First-principles data

| Formula | Symmetry | System | Functional | Remark | Result |
|---|---|---|---|---|---|
| adsorbed CH2NH on the Al-terminated ZrAl3(110) slab in the D0₂₃ structure | - | - | detailed balance with unit sticking on r²SCAN+rVV10//rev-vdW-DF2 | the same calculation in rev-vdW-DF2 missed its lab check on binding energies | log10 of the desorption rate constant in s⁻¹ at 200 °C -2.0; log10 of the desorption rate constant in s⁻¹ at 300 °C 1.4; log10 of the desorption rate constant in s⁻¹ at 400 °C 3.8 |
| reaction TiCpCl2* → TiCpCl* + Cl* on Si/Ti-terminated Ti5Si3(0001) | - | - | rev-vdW-DF2 | this method puts whole depositions too far uphill; the program warned about an electronic state; an adsorbate's ring lies on the surface, and has nearly left its metal | ΔE of reaction with adsorbates at infinite separation -0.60 eV |
| Si3N4 film on the Si(111) substrate | - | N atom (bonded to 1 H at 1.01 Å and 2 Si at 1.76 to 1.77 Å; 2.4 Å from the defect's centre; 1.2 Å into the amorphous Si3N4 from the interface) at an N vacancy (charge -1; 2.2 Å into the amorphous Si3N4 from the interface) in a stack | r²SCAN ΔSCF on HSE06 geometries | atoms' shifts narrowly missed their lab check; one small model of the interface | N 1s core-level shift relative to the same atom in the defect-free structure -0.33 eV |
| diffusion of N toward the bulk at the Al/Ni-terminated NiAl(110) surface | - | the most weakly bound atom of an adsorbed layer of 10.0 N atoms/nm² (7 per cell), with the others left on the surface, from its most stable site up to 2.15 Å deep to that 2.15 to 4.3 Å deep | r²SCAN+rVV10 on rescaled rev-vdW-DF2 geometries | not checked against measurements; the layer reconstructs the surface, and other reconstructions may be lower | overall barrier height excluding zero-point energy 0.40 eV |
| amorphous oxide with a metal composition of In:Ga:Zn = 1:3:2 | - | O atom (bonded to 1 In and 2 Ga; 2.85 Å from the defect) at an O vacancy holding one H (charge +1; as H on metal; the missing O was bonded to 3 Ga; nearest metals Ga at 1.8 Å, Ga at 1.8 Å, Ga at 3.3 Å, Ga at 3.4 Å and Ga at 3.4 Å) | DFT-r2SCAN | not checked against measurements; a learned potential made the glass; without the cell's charged background, about 0.2 eV higher per unit of positive charge; with the core hole its sign may differ | initial-state chemical shift of the O 1s binding energy from its mean in the defect-free film 0.10 eV; initial-state ΔBE(O 1s) vs. the same atom without the defect -0.35 eV |
| Ru2Al3 | I4/mmm | Os2Al3-type structure, in shear on (110) along [1-10], other stresses relaxed | DFT-r2SCAN | - | separation of the neighboring aluminum atoms pulled apart most when sheared to 17.5% strain 3.389 Å; separation of the neighboring aluminum atoms pulled apart most when sheared to 18.6% strain 3.411 Å; separation of the neighboring aluminum atoms pulled apart most when sheared to 19.2% strain 3.426 Å; separation of the neighboring aluminum atoms pulled apart most when sheared to 20.1% strain 3.446 Å; separation of the neighboring aluminum atoms pulled apart most when sheared to 21% strain 3.467 Å |
| c-Si | - | Al_Si–Cr_i complex, charge 0, C3v symmetry | HSE06 at r²SCAN's lattice | - | smallest bond length r(Al–Si) at the defect centre (64-site cell, one-point Brillouin-zone sampling) 2.350 Å |
| amorphous oxide with a metal composition of In:Ga:Zn = 2:3:1 | - | O atom (bonded to 1 In, 1 Ga and 1 Zn; 2.80 Å from the defect) at an O vacancy holding two H (charge +2; as one H on metal and a hydroxyl; the missing O was bonded to 1 In and 2 Ga; nearest metals Ga at 1.9 Å, In at 1.9 Å, Ga at 3.1 Å, Ga at 3.2 Å and Ga at 3.6 Å) | DFT-r2SCAN | not checked against measurements; a learned potential made the glass; includes a lasting rearrangement of the glass; without the cell's charged background, about 0.2 eV higher per unit of positive charge; with the core hole its sign may differ | initial-state chemical shift of the O 1s binding energy from its mean in the defect-free film -0.11 eV; initial-state ΔBE(O 1s) vs. the same atom without the defect 0.06 eV |
| amorphous Al2O3 on amorphous SiO2 | - | Si atom (bonded to 3 O at 1.62 to 1.63 Å and 1 Si at 2.44 Å; 1.2 Å from the defect's centre; 5.6 Å into the amorphous SiO2 from the interface) at an O vacancy (charge 0; 4.8 Å into the amorphous SiO2 from the interface) in a stack | r²SCAN ΔSCF on HSE06 geometries | atoms' shifts narrowly missed their lab check; one small model of the interface; the frozen core made Si's shifts 12% too large in test molecules | Si 2p binding energy shift relative to the average inside the defect-free amorphous SiO2 -0.59 eV |
| MoSe2 (2H polytype, P63/mmc) containing 6.7×10²⁰ Ru atoms per cm³ on 4.17% of its Mo lattice sites | - | bulk layered crystal, periodic array of neutral dopants, at the undoped r2SCAN+rVV10 lattice, site symmetry mm2, no spin-orbit coupling | TASK on r²SCAN+rVV10 geometries | not checked against measurements | calculated band gap Eg of the undoped host 1.223 eV |
| zircon-type HfSiO4 | - | Ti_i | DD-RSH-CAM | a lower state may be missing; a charge may not be stable; the carriers may be the host's own; a further charge may be stable; this method missed its lab check | lowest stable charge state q -3 e |
| amorphous Ga-Zn mixed oxide with a molar Ga-to-Zn ratio of 5:1 | - | Ga atom (bonded to 4 O; 3.28 Å from the defect) at an O vacancy (charge +2; the missing O was bonded to 2 Ga and 1 Zn; nearest metals Ga at 2.1 Å, Ga at 2.5 Å, Zn at 2.6 Å, Ga at 2.9 Å and Ga at 3.3 Å) | DFT-r2SCAN | such values missed their lab check; a learned potential made the glass; includes a lasting rearrangement of the glass | C_Q(⁷¹Ga) 18.1 MHz; asymmetry parameter η of the electric field gradient tensor 0.27 |
| MgCl2(10-14) slab | - | reaction Mg(CNCH3)2* + 2 Cl* → Mg vacancy + MgCl2(CNCH3)2(g) at a top Mg atom (originally bonded to 5 Cl), 1.56 nm² cell | r²SCAN+rVV10 | not checked against measurements; a state may be metastable | desorption energy of the volatile etch product 2.85 eV |
| the reaction AlH(CH3)2Cl* + Cu* → Al(CH3)2Cl* + CuH* on Al/Cu-terminated θ-CuAl2(101) | - | - | harmonic transition-state theory on optB88-vdW//rev-vdW-DF2 | the same calculation in rev-vdW-DF2 missed its lab check on barriers; the saddle has no imaginary mode on a rigid slab | log10 of the site-normalized backward rate constant in s⁻¹ at unit coverages, 300 °C 9.4 |
| RuH(PF3)3* dissociation into RuH(PF3)2* and PF3* on the Al/Ru-terminated RuAl(110) surface | - | - | optB88-vdW//rev-vdW-DF2 | this method puts whole depositions too far uphill | ΔE of reaction with adsorbates at infinite separation -0.48 eV |
| a shorted capacitor of polar (Pca21) Hf0.5Zr0.5O2 (001) between Ta-ended TaN(111) electrodes | - | 10 cation planes thick, ordered alloy, rock-salt TaN strained to fit the film, abrupt single-domain model, polarization counted from cubic fluorite | RPBE on r²SCAN+rVV10 geometries | the same calculation in HSE06 missed its lab check; an electrode reconstructed | n-type Schottky barrier with polarisation pointing away from the interface 0.90 eV; n-type Schottky barrier with polarisation pointing towards the interface 1.64 eV; hole Schottky barrier height with polarization pointing away from the interface 3.26 eV; EF − EV at the interface that the polarisation points towards 2.52 eV |
| adsorbate-free GaAs(110) | - | etch step *GaCl2 + Cl2(g) → *GaCl2-Cl + Cl (on 1 As), where Cl is shared with Ga (Cl2 splitting its Cl-Cl bond; once the site has reacted with 2 Cl2), 1.35 nm² cell | rev-vdW-DF2//r²SCAN+rVV10 | not checked against measurements | product energy minus the sum of the isolated reactant energies -3.07 eV |
| RhCl3* → RhCl2* + Cl* on Al/Rh-terminated RhAl(110) with 5.9 Cl/nm² preadsorbed | - | 1.01 nm² cell | harmonic transition-state theory on optB88-vdW//rev-vdW-DF2 | the same calculation in rev-vdW-DF2 missed its lab check on clean surfaces' barriers; an adsorbed state may be short-lived; the saddle has no imaginary mode on a rigid slab; may be too fast, as any rise to the separated fragments isn't counted | log10 of the forward rate coefficient in s⁻¹ at 200 °C 12.0; log10 of the forward rate coefficient in s⁻¹ at 300 °C 12.1; log10 of the forward rate coefficient in s⁻¹ at 400 °C 12.2 |
| cubic ZrC | Fm-3m, No. 225 | vacancy-mediated K diffusion, on Zr's site, paired with a vacancy of Zr, rich limits set by the pure elements or spontaneous vacancies, ignoring other compounds | optB86b-vdW on r²SCAN geometries | the same calculation in r2SCAN missed its lab check; a lower path may be missing; diffusion in real samples may be far faster | activation energy of diffusion with equilibrium vacancies, Zr-rich 8.04 eV; activation energy of diffusion with equilibrium vacancies, C-rich 6.85 eV |
| SiH(OH)2-H + HO2⁻ reaction (Si–H oxidation in water) | - | 3 further explicit waters, etchant at 1 mol/L, multistep oxidation | LC-ωPBE-D3(BJ)/SMD//B3LYP-D4 | this method missed its lab check; the change with temperature is unreliable | log₁₀(k_TST/s⁻¹) per bond (80 °C, [etchant] = 1 M) -0.1 |
| abstraction reaction Al(C2H5)3 + NH2 → Al(C2H4)(C2H5)2 + NH3 in the gas phase | - | - | ωB97X-D3(BJ) | - | partial atomic charge (Hirshfeld) on Al in product 1 0.48 e; length of the new nitrogen–hydrogen bond in the second reaction product 1.01 Å; second-product Mayer bond order for the newly created N–H bond 1.00; partial atomic charge of nitrogen in the second product (Hirshfeld method) -0.33 e |
| product complex (PC) for the ligand exchange InH(CH3)2(g) + AlH3(g) → InH2(CH3)(g) + AlH2(CH3)(g) | - | singlet | ωB97X-D3(BJ) | - | entropy with respect to the infinitely separated reactants (298 K, 1 bar) -148.6 J/(mol K); In···Al separation in the additional bonding contact between the reactants 2.75 Å; In-Al Mayer bond order (extra bond between the reactants) 0.29; In···H separation in the additional bonding contact between the reactants 1.94 Å; In-H Mayer bond order (extra bond between the reactants) 0.38; H···Al separation in the additional bonding contact between the reactants 1.74 Å |
| hexagonal Ru | P63/mmc, No. 194 | defect pair of interstitial nitrogen and off-center fluorine substituting for ruthenium, 96-site supercell | PBEsol on rescaled r²SCAN geometries | not checked against measurements; may include binding to the vacancy beside F; the interaction reaches far, so further shells and periodic images may matter; only an order of magnitude, with no vibrational entropy | equilibrium log₁₀[c_pair/(c1 c2)] in dilute solution at 100 °C (c1 and c2 for unpaired atoms, all concentrations per host atom) 18.1; equilibrium log₁₀[c_pair/(c1 c2)] in dilute solution at 400 °C (c1 and c2 for unpaired atoms, all concentrations per host atom) 10.3 |
| single Cl-for-O substitution in an amorphous oxide with cation composition In:Ga:Zn = 3:1:1 | - | at an O site originally bonded to Ga at 1.83 Å, In at 2.07 Å, In at 2.20 Å | DD-PBE0 | a learned potential made the glass; not checked against measurements; one site in one model; includes a lasting rearrangement of the glass | Fermi level, counted upwards from the conduction band minimum, at which the ion takes two electrons and parts into a neutral O vacancy and a distant ion (charge +1) 0.55 eV |
| interstitial H near the a-La2O3/a-SiO2 interface | - | 4.0 Å into the amorphous La2O3 from interface 1, bonded to 1 La + 1 O at charge +1, bonded to 3 La at charge -1 | DFT-HSE06 | one site in one model; a metastable level; the H stays a proton, with its electrons on the stack's own atoms; a charge may be bound only by the small cell; this method missed its lab check | +1/0 trap level above the valence band edge of amorphous La2O3 4.12 eV; EC − Et (+1/0, a-La2O3) 0.60 eV; +1/0 trap level above the valence band edge of amorphous SiO2 6.25 eV; EC − Et (+1/0, a-SiO2) 1.23 eV |
| vanadium impurity at the CSL Σ3 (111)[1-10] symmetric tilt boundary in face-centred cubic copper | - | one solute atom per 0.66 nm² | DFT-PBEsol | only its sign in r2SCAN was checked against measurements | change in Griffith work of interfacial separation per solute atom (Rice-Wang, negative if embrittling), solute at the energetically preferred site on either fracture surface -0.01 eV |
| Ga replacing Al near the interface between an Al2O3 overlayer and Al0.25Ga0.75N(0001) | - | 4.8 Å into the amorphous Al2O3 from interface 1, the Ga face, (0001), of Al0.25Ga0.75N against Al2O3, at a site bonded to 4 O | DFT-HSE06 | one site in one model; one charge is only metastable; the glass itself may hold the carrier; this method missed its lab check | 0/-2 trap level above the valence band edge of amorphous Al2O3 4.40 eV; EC − Et (0/-2, a-Al2O3) 1.04 eV |
| amorphous In-Zn oxide (In:Zn = 2:1) | - | O atom (of a hydroxyl; neighbours Zn at 1.91 Å (which has 4 O), In at 2.29 Å (6 O); H at 0.974 Å; 0.97 Å from the defect) at an O vacancy holding two H (charge +2; as one H on metal and a hydroxyl; the missing O was bonded to 4 In; nearest metals In at 2.1 Å, In at 2.3 Å, In at 2.3 Å, In at 2.7 Å and Zn at 3.7 Å) | r²SCAN ΔSCF | a learned potential made the glass; without the cell's charged background, about 0.2 eV higher per unit of positive charge | O 1s core-level binding energy shift relative to the O average in the defect-free film 1.31 eV |
| hexafluorobutadiene adsorbed on 4H-SiC(0001), with one H on each top Si atom | - | coverage 1.02 per nm², intact | r²SCAN+rVV10 | - | net Bader charge of the adsorbate -0.04 e; adsorption-induced vacuum level shift -0.05 eV |
| second transition state in the aqueous cleavage of the Si-H bond of Si(SiH3)3-H (a cluster model of silicon) by water (helped by F⁻) | - | 3 further explicit waters, etchant at 1 mol/L, associative path; at this point: Si-H breaks and H transfer | B3LYP-D4/C-PCM | - | unsigned wavenumber of the imaginary mode 101 1/cm |
| bixbyite In2O3 | - | N_O–H_i complex, net spin 1 μB at charge +3 and 0 μB at charge +2, in a metastable form at charge +3 | DD-r²SCAN + one-dimensional multiphonon theory with HSE06 coupling | it has rearranged away from the named sites; one charge is never the lowest (negative U); the pair isn't bound at some charges; one vibration describes it poorly; other routes probably dominate; depends on where the coupling is taken; such values missed their lab check badly, and real capture can be far faster | electron capture cross-section σn at 300 K via direct multiphonon emission, defect charge q = +3 before capture 1.1e-17 cm² |
| Ir(111)-(2×2) with 0.25 ML of O in fcc sites | - | Si atom (bonded to 3 H and Cl) of intact adsorbed SiH3Cl, coverage 0.98 per nm² | r²SCAN on r²SCAN+rVV10 geometries | at best metastable, as a reacted form is lower | Bader atomic charge q(Si) in the electronic ground state 2.64 e; Q_Bader of Si (final state, incl. core-hole charge) 1.64 e; number of electrons gained by the adsorbate on core-hole formation from Bader analysis, which overestimates the charge transfer 0.53 |